Calculated properties

When BaSr2CaSb2O (I4mm) is calculated with HSE06, the arithmetic mean of the Voigt and Reuss shear moduli is 23.95 GPa, the VRH Young's modulus is 58.86 GPa, the elastic modulus C11 is 81.23 GPa, the elastic modulus C12 is 21.86 GPa, the elastic modulus C13 is 21.36 GPa and the elastic modulus C33 is 45.59 GPa.